{"compound": "AgS", "space_group": "P32", "system": "element: S", "method": "r2SCAN, initial state alone", "mean initial-state S 2p3/2 core-level binding energy [eV]": 161.83, "span of 2p3/2 core-level energies over all sulfur sites without final-state effects [eV]": 1.74}